DFT results

r²SCAN+U predicts that InCrAsO6 in P42nm has a site moments (Cr) of 1.83 μB.
r²SCAN+rVV10 gives C14H18Cl2N2PdS2 in P21/c, monoclinic a mean Bader charge (N) of -1.14 e, a mean Bader charge (H) of 0.15 e, a mean Bader charge (Pd) of 0.67 e, a mean Bader charge (C) of 0.00 e, a mean Bader charge (S) of 0.09 e and a mean Bader charge (Cl) of -0.59 e.
r²SCAN+SOC gives the sodium lithium thorium telluride Na3LiTh2Te6 in C2/m, monoclinic a r2SCAN gap with the coupling of 1.78 eV.
r²SCAN predicts that the lanthanum tin oxide La3SnO3 in C2/m, monoclinic has a calculated band gap with spin-orbit coupling of 0.00 eV.
r²SCAN gives Mg3Ga12Al in P4/mmm a volume of 17.6 Å³/atom.
r²SCAN+rVV10 predicts that the potassium silver zirconium selenide KAgZrSe3 in P21/m, monoclinic has a nearest neighbours (Ag–Se) of 2.59 Å, a nearest neighbours (Zr–Se) of 2.65 Å and a nearest neighbours (K–Se) of 3.26 Å.
r²SCAN+rVV10 predicts that the 121Sb Mössbauer resonance in Na2SbBr5 in C2, monoclinic has an isomer shift against InSb (Sb) of -8.46 mm/s, a quadrupole coupling (Sb) of 0.92 mm/s, a field gradient Vzz (Sb) of -2.11 ×10²¹ V/m² and a field gradient's asymmetry (Sb) of 0.08.
r²SCAN+rVV10 shifted to the HSE06 gap gives Mg3HgBr8 in R-3m a refractive index at 589 nm (across c) of 2.00 and a refractive index at 589 nm (along c) of 1.95.
r²SCAN gives the Sr-Ca-Pt-Al compound Sr2CaPt7Al2 in R-3m, rhombohedral a states at Fermi level with spin-orbit coupling of 0.37 per eV per atom.
r²SCAN predicts that inverse Heusler Mn2CoSi has a volume of 11.2 Å³/atom.
r²SCAN predicts that the calcium aluminum boride CaAl2B28 in P1, triclinic has an elastic constant (C44) of 213 GPa, an elastic constant (C55) of 209 GPa, an elastic constant (C66) of 204 GPa, an elastic constant (C14) of -30.1 GPa, an elastic constant (C15) of -27.2 GPa and an elastic constant (C16) of 0.2 GPa.
r²SCAN+U+rVV10 gives the rubidium copper vanadium bromide Rb2CuVBr6 in P-3m1, trigonal a site moments (Cu) of -0.10 μB and a site moments (V) of 1.92 μB.